## YLaAgCu (F-43m, no. 216)
GGA-PBEsol results
computed energy gap: 0.00 eV

## ordered AgZnAl0.5Ga0.5S3 (P1, no. 1)
r²SCAN results
CBM effective mass: 0.21 m0

## KNa2AsO4 (I-42m, no. 121)
HSE results
computed minimum direct band gap: 5.671 eV

## Na2LaScSeS3 (Pm, no. 6)
GGA-PBEsol results
remark: doubtful
CBM effective mass: 0.66 m0

## Cu2HgPbTe4 (I-42m, no. 121)
GGA-PBEsol results
mean atomic volume: 30.3 Å^3/atom

## Ba3Zn2 (P-3m1, no. 164)
r²SCAN results
ρ × λ parallel to the c axis: 18.55 10⁻¹⁶ Ω m²

## BaCuZnIn (R3m, no. 160)
r²SCAN results
ΔHf: -0.24 eV atom⁻¹

## ordered Si0.25Ge0.75O2 (P-4, no. 81), +2.4% biaxial strain in the (001) plane, other dimensions held
HSE results
computed minimum direct band gap: 6.100 eV
E_strain: 3.326 meV per atom
average in-plane stress (σxx + σyy)/2 (tensile > 0): 1.363 GPa

## zinc-blende magnesium selenide, +3% biaxial strain in the (110) plane, other dimensions held
WC results
computed energy gap: 2.15 eV
measured: unstrained MgSe (zinc blende, F-43m): band gap = 4.05 eV (300 K)

## BaZn2 (P6/mmm, no. 191)
HSE results
computed energy gap: 0.00 eV

## CaGeP2O8 (C2/m, no. 12)
HSE results
computed minimum direct band gap: 6.425 eV

## MgZrZnSn (Pmmm, no. 47)
PET-MAD-S 1.6 (machine-learned potential) results
isotropic shear modulus μ (Hill approximation): 43.85 GPa
modulus of elasticity (Hill average): 110.7 GPa
ν_VRH: 0.262
speed of sound (longitudinal, polycrystalline): 4.645 km s⁻¹
transverse acoustic velocity vT in polycrystalline form: 2.637 km s⁻¹
Debye temperature from elastic constants: 323.1 K

## Ta4Mo (R-3m, no. 166), +1.5% uniaxial strain along [11-20]
rev-vdW-DF2 results
electronic DOS in a window of about ±0.2 eV centered on the Fermi energy: 1.085 states/eV per atom

## Cd3Hg3Se5Te (P3m1, no. 156), -1.5% biaxial strain in the (10-10) plane, other dimensions held
r²SCAN results
computed energy gap: 0.00 eV

## MgSiSe3 (R-3, no. 148)
GGA-PBEsol results
lowest Γ-point phonon frequency excluding acoustic modes (imaginary reported as negative): 100.3 cm⁻¹

## Ti2AlN MAX phase, -1% uniaxial strain along [1-100]
r²SCAN results
remark: without LO-TO splitting
highest-frequency Γ mode without LO–TO splitting: 613 cm⁻¹